Computed values

[RPBE//rev-vdW-DF2] elementary step MoOCl4* → MoCl4* + O* on CO-covered Mo(110) with 5.3 preadsorbed CO per nm², supercell area of 1.12 nm² (remark: the saddle has no imaginary mode on a rigid slab; the layer rearranges into a higher form than its reference, and a lower one may exist; any barrier to entering the layer is left out; further bonds break past the saddle; the top lies below the separated reactants or products): apparent activation barrier, referenced to the gas-phase reactant = -3.01 eV